4H-carborundum, La<sub>Si</sub> defect, 4H structure, k site of the Si sublattice, charge-neutral, 1 unpaired spin, 1E20 defects/cm3, mean over crystal directions by PBEsol (partly with r2SCAN force constants) + T-matrix and Boltzmann transport (remark: the same calculation in r2SCAN missed its lab check; leaves out scattering by the defect's spin or reorientation; from a small supercell, whose images affect the defect strongly; the force constants are rough; sensitive to a small gap between the defect's levels) => lattice contribution to thermal conductivity at room temperature including boundary scattering with L<sub>b</sub> = 20 nm 24.2 W m⁻¹ K⁻¹, lattice contribution to thermal conductivity at room temperature including boundary scattering with L<sub>b</sub> = 100 nm 50.3 W m⁻¹ K⁻¹, lattice contribution to thermal conductivity at room temperature including boundary scattering with L<sub>b</sub> = 1000 nm 75.9 W m⁻¹ K⁻¹
IGZO (space group R3m), Sr<sub>In</sub> defect, modeled as ordered, net charge -1 per defect, ignoring phonon scattering by free carriers, mean over all directions by r2SCAN + T-matrix and Boltzmann transport (remark: this method missed its lab check on dopants that give free carriers; the defect's scattering is probably a little low; the real, disordered material conducts heat much less well) => lattice thermal conductivity at room temperature for a defect concentration of 1 × 10¹⁷ cm⁻³ 24.0 W m⁻¹ K⁻¹, phonon thermal conductivity at room temperature and a defect density of 1 × 10¹⁸ cm⁻³ 24.0 W m⁻¹ K⁻¹, phonon thermal conductivity at room temperature and a defect density of 1 × 10¹⁹ cm⁻³ 23.8 W m⁻¹ K⁻¹, κ<sub>latt</sub>(300 K) at a defect concentration of 1×10²⁰ cm⁻³ 22.4 W m⁻¹ K⁻¹, 300 K lattice thermal conductivity at a defect density of 1E21 cm-3 16.7 W m⁻¹ K⁻¹
diamond-cubic Ge (space group Fd-3m), I on Ge's site, charge +1, no free-carrier scattering, 1e20 defects/cm³ by HSE06 (partly with r2SCAN force constants) + T-matrix and Boltzmann transport (remark: the same calculation in r2SCAN missed its lab check on dopants that give free carriers; rough, as its electronic state depends on the k-points; the force constants are rough) => κ<sub>L</sub> (300 K, defect mass perturbation only) 56.3 W m⁻¹ K⁻¹, phonon thermal conductivity at room temperature with defect-induced force-constant changes but no mass difference 30.4 W m⁻¹ K⁻¹
corundum-type gallia, Cu<sub>Ga</sub> defect, charge q = 0, 2S = 2, n<sub>def</sub> = 1×10²⁰ cm⁻³ by r2SCAN + T-matrix and Boltzmann transport (remark: this method missed its lab check; leaves out scattering by the defect's spin or reorientation) => κ<sub>L</sub> (⊥ c, 300 K) 15.8 W m⁻¹ K⁻¹, κ<sub>ph</sub>(300 K) along c 16.7 W m⁻¹ K⁻¹
zinc-blende GaP (space group F-43m), interstitial C, charge +1, 1 unpaired electron, no free-carrier scattering by HSE06 (partly with r2SCAN force constants) + T-matrix and Boltzmann transport (remark: the same calculation in r2SCAN missed its lab check on dopants that give free carriers; the defect's scattering is probably a little low; leaves out scattering by the defect's spin or reorientation; from a small supercell, whose images affect the defect strongly) => lattice thermal conductivity at room temperature for a defect concentration of 1 × 10¹⁷ cm⁻³ 113 W m⁻¹ K⁻¹, phonon thermal conductivity at room temperature and a defect density of 1 × 10¹⁸ cm⁻³ 106 W m⁻¹ K⁻¹, phonon thermal conductivity at room temperature and a defect density of 1 × 10¹⁹ cm⁻³ 77.3 W m⁻¹ K⁻¹, κ<sub>latt</sub>(300 K) at a defect concentration of 1×10²⁰ cm⁻³ 38.3 W m⁻¹ K⁻¹, 300 K lattice thermal conductivity at a defect density of 1E21 cm-3 16.2 W m⁻¹ K⁻¹
zinc blende ZnSe (space group F-43m), Al<sub>Zn</sub> defect, net charge +1 per defect, number density 1 x 10^20/cm^3, scattering by free charge carriers excluded by PBEsol (partly with r2SCAN force constants) + T-matrix and Boltzmann transport (remark: the same calculation in r2SCAN missed its lab check on dopants that give free carriers; the defect's scattering is probably a little low) => phonon thermal conductivity at room temperature with defect-induced force-constant changes but no mass difference 17.1 W m⁻¹ K⁻¹
zinc blende Ge<sub>0.5</sub>Si<sub>0.5</sub>, Rh<sub>Ge</sub> defect, ordered approximant, 1×10²⁶ neutral defects/m³, unpaired electrons per defect: 1 by r2SCAN + T-matrix and Boltzmann transport (remark: this method missed its lab check; leaves out scattering by the defect's spin or reorientation; rough, as its electronic state depends on the k-points; the real, disordered material conducts heat much less well) => lattice contribution to thermal conductivity at room temperature including boundary scattering with L<sub>b</sub> = 20 nm 7.55 W m⁻¹ K⁻¹, lattice contribution to thermal conductivity at room temperature including boundary scattering with L<sub>b</sub> = 100 nm 14.6 W m⁻¹ K⁻¹, lattice contribution to thermal conductivity at room temperature including boundary scattering with L<sub>b</sub> = 1000 nm 21.6 W m⁻¹ K⁻¹
zincite (zinc(II) oxide), Na<sub>i</sub> defect, q = +1, w/o free-carrier scattering, directional avg. by r2SCAN + T-matrix and Boltzmann transport (remark: this method missed its lab check on dopants that give free carriers; the defect's scattering is probably a little low) => lattice thermal conductivity at room temperature for a defect concentration of 1 × 10¹⁷ cm⁻³ 48.1 W m⁻¹ K⁻¹, phonon thermal conductivity at room temperature and a defect density of 1 × 10¹⁸ cm⁻³ 47.8 W m⁻¹ K⁻¹, phonon thermal conductivity at room temperature and a defect density of 1 × 10¹⁹ cm⁻³ 45.6 W m⁻¹ K⁻¹, κ<sub>latt</sub>(300 K) at a defect concentration of 1×10²⁰ cm⁻³ 33.5 W m⁻¹ K⁻¹, 300 K lattice thermal conductivity at a defect density of 1E21 cm-3 14.7 W m⁻¹ K⁻¹
monoclinic ZrO2 (space group P21/c), Fe on Zr's site, charge -1, 5 unpaired electrons, no free-carrier scattering, averaged over directions by r2SCAN + T-matrix and Boltzmann transport (remark: this method missed its lab check on dopants that give free carriers; the defect's scattering is probably a little low; leaves out scattering by the defect's spin or reorientation; the host's anharmonic force constants fit less well than usual) => lattice thermal conductivity at room temperature for a defect concentration of 1 × 10¹⁷ cm⁻³ 10.8 W m⁻¹ K⁻¹, phonon thermal conductivity at room temperature and a defect density of 1 × 10¹⁸ cm⁻³ 10.7 W m⁻¹ K⁻¹, phonon thermal conductivity at room temperature and a defect density of 1 × 10¹⁹ cm⁻³ 10.6 W m⁻¹ K⁻¹, κ<sub>latt</sub>(300 K) at a defect concentration of 1×10²⁰ cm⁻³ 9.20 W m⁻¹ K⁻¹, 300 K lattice thermal conductivity at a defect density of 1E21 cm-3 5.49 W m⁻¹ K⁻¹
cubic indium sesquioxide, La<sub>In</sub> defect, 1 × 10²⁰ cm⁻³ defects in the +2 charge state on C2 indium sites, excluding phonon scattering by free carriers by r2SCAN + T-matrix and Boltzmann transport (remark: this method missed its lab check on dopants that give free carriers; rough, as an atom is too loosely held to be harmonic) => κ<sub>L</sub> (300 K, defect mass perturbation only) 13.3 W m⁻¹ K⁻¹
c-boron nitride, C<sub>i</sub> defect, charge state -1, 1 unpaired electron, free-carrier scattering neglected, defect concentration 1 × 10²⁰ cm⁻³ by r2SCAN + T-matrix and Boltzmann transport (remark: this method missed its lab check on dopants that give free carriers; the defect's scattering is probably a little low; leaves out scattering by the defect's spin or reorientation) => phonon thermal conductivity at room temperature including only the defect's force-constant perturbation and not its mass 405 W m⁻¹ K⁻¹
hexagonal gallium(III) nitride, Ce<sub>Ga</sub> defect, q = +1, defect density 1×10²⁰ cm⁻³, without phonon-carrier scattering, orientational average by PBEsol (partly with r2SCAN force constants) + T-matrix and Boltzmann transport (remark: the same calculation in r2SCAN missed its lab check on dopants that give free carriers; the defect's scattering is probably a little low) => phonon thermal conductivity at room temperature with defect-induced force-constant changes but no mass difference 95.4 W m⁻¹ K⁻¹
alpha-aluminium oxide (space group R-3c), Fe<sub>i</sub> defect, charge state +3, 1 unpaired electron, free-carrier scattering neglected, defect concentration 1 × 10²⁰ cm⁻³ by r2SCAN + T-matrix and Boltzmann transport (remark: this method missed its lab check on dopants that give free carriers; the defect's scattering is probably a little low; leaves out scattering by the defect's spin or reorientation) => κ<sub>L</sub> (⊥ c, 300 K) 28.2 W m⁻¹ K⁻¹, κ<sub>ph</sub>(300 K) along c 29.2 W m⁻¹ K⁻¹
cubic indium(III) arsenide (space group F-43m), Cr<sub>In</sub> defect, defect charge +1, spin moment 2 μ<sub>B</sub>, phonon-electron scattering not included by HSE06 (partly with r2SCAN force constants) + T-matrix and Boltzmann transport (remark: the same calculation in r2SCAN missed its lab check on dopants that give free carriers; the defect's scattering is probably a little low; leaves out scattering by the defect's spin or reorientation) => lattice thermal conductivity at room temperature for a defect concentration of 1 × 10¹⁷ cm⁻³ 27.2 W m⁻¹ K⁻¹, phonon thermal conductivity at room temperature and a defect density of 1 × 10¹⁸ cm⁻³ 27.0 W m⁻¹ K⁻¹, phonon thermal conductivity at room temperature and a defect density of 1 × 10¹⁹ cm⁻³ 25.1 W m⁻¹ K⁻¹, κ<sub>latt</sub>(300 K) at a defect concentration of 1×10²⁰ cm⁻³ 16.8 W m⁻¹ K⁻¹, 300 K lattice thermal conductivity at a defect density of 1E21 cm-3 7.21 W m⁻¹ K⁻¹
monoclinic hafnium dioxide, Co<sub>Hf</sub> defect, charge state -2, 3 unpaired electrons, free-carrier scattering neglected, defect concentration 1 × 10²⁰ cm⁻³, directionally averaged by r2SCAN + T-matrix and Boltzmann transport (remark: this method missed its lab check on dopants that give free carriers; the defect's scattering is probably a little low; leaves out scattering by the defect's spin or reorientation; the host's anharmonic force constants fit less well than usual) => phonon thermal conductivity at room temperature with defect-induced force-constant changes but no mass difference 10.3 W m⁻¹ K⁻¹
zinc blende indium(III) phosphide (space group F-43m), Ni<sub>i</sub> defect, charge state +1, 1 unpaired electron, free-carrier scattering neglected, defect concentration 1 × 10²⁰ cm⁻³ by r2SCAN + T-matrix and Boltzmann transport (remark: this method missed its lab check on dopants that give free carriers; the defect's scattering is probably a little low; leaves out scattering by the defect's spin or reorientation) => phonon thermal conductivity at room temperature including only the defect's force-constant perturbation and not its mass 29.1 W m⁻¹ K⁻¹
zinc blende aluminium antimonide, N<sub>Sb</sub> defect, charge state -1, 1 unpaired electron, free-carrier scattering neglected, defect concentration 1 × 10²⁰ cm⁻³ by PBEsol (partly with r2SCAN force constants) + T-matrix and Boltzmann transport (remark: the same calculation in r2SCAN missed its lab check on dopants that give free carriers; leaves out scattering by the defect's spin or reorientation) => κ<sub>L</sub> (300 K, defect mass perturbation only) 26.5 W m⁻¹ K⁻¹
zinc-blende BP (space group F-43m), F on P's site, charge -1, 1 unpaired electron, F relaxed off the site, no free-carrier scattering, 1e20 defects/cm³ by HSE06 (partly with r2SCAN force constants) + T-matrix and Boltzmann transport (remark: the same calculation in r2SCAN missed its lab check on dopants that give free carriers; leaves out scattering by the defect's spin or reorientation; from a small supercell, whose images affect the defect strongly) => κ<sub>L</sub> (300 K, defect mass perturbation only) 454 W m⁻¹ K⁻¹, phonon thermal conductivity at room temperature with defect-induced force-constant changes but no mass difference 152 W m⁻¹ K⁻¹
wurtzite InN (space group P63mc), Mo on In's site, charge +3, no free-carrier scattering, 1e20 defects/cm³, averaged over directions by PBEsol (partly with r2SCAN force constants) + T-matrix and Boltzmann transport (remark: the same calculation in r2SCAN missed its lab check on dopants that give free carriers; the change in the bonds probably reaches beyond the atoms calculated; from a small supercell, whose images affect the defect strongly; the host's gap nearly or wholly closes in this functional) => κ<sub>L</sub> (300 K, defect mass perturbation only) 104 W m⁻¹ K⁻¹
beta-trisilicon tetranitride (space group P6<sub>3</sub>/m), Se<sub>N</sub> defect, N 2c site on the threefold axis, -1 charge state, free-carrier scattering neglected, defect concentration 1 × 10²⁰ cm⁻³, directionally averaged by r2SCAN + T-matrix and Boltzmann transport (remark: this method missed its lab check on dopants that give free carriers; the defect's scattering is probably a little low; may not be converged in the phonon mesh; this method makes the pure crystal's conductivity far too high) => lattice contribution to thermal conductivity at room temperature including boundary scattering with L<sub>b</sub> = 20 nm 16.0 W m⁻¹ K⁻¹, lattice contribution to thermal conductivity at room temperature including boundary scattering with L<sub>b</sub> = 100 nm 28.3 W m⁻¹ K⁻¹, lattice contribution to thermal conductivity at room temperature including boundary scattering with L<sub>b</sub> = 1000 nm 45.6 W m⁻¹ K⁻¹